crystal & system & theory & remark & Bader charge of the molecule [e] & share of the free molecule's spin that stays on it & bond length in the molecule [Å] & largest displacement of an atom of the glass [Å] & strain energy of the glass [eV] \\
\hline
densified amorphous SiO$_{2}$ network & one NO molecule, TS geometry at one supercell's bottleneck, ringed by 7 Si and 7 O atoms and centred 1.9 Å from the nearest atom of the empty host, with a closest N–O contact of 2.23 Å & r2SCAN+rVV10 & the glass is a bond-switching model; the search can miss sites where the gas takes an electron or reacts; a lower path may be missing & -0.08 & 0.96 & 1.168 & 0.49 & 1.00 \\